TiPtAl5 in #123 was studied in r²SCAN, where its unit cell dimension a equals 4.163 Å and its lattice constant c equals 6.598 Å.